First-principles data

We ran DFT-PBE on a Bi atom occupying a Ge lattice site (BiGe) (site 2 of 4) in ordered Sn₀.₁₂₅Si₀.₃₇₅Ge₀.₅ in No. 156 (1/16 substitution) and found that its average DOS within approximately ±0.4 eV of the Fermi level is 0.162 states/eV per atom.